| Compound | System | Theory | Remark | q(E_F = E_VBM), a-InGaZnO₄ [e] |
|---|---|---|---|---|
| N on O's site near the interface of amorphous Al2O3 on amorphous InGaZnO4 | 0.2 Å into the amorphous InGaZnO4 from interface 1 | HISS | one site in one model; shallow levels aren't counted; includes a wider rearrangement of the stack; its depth differs with its charge | 7 |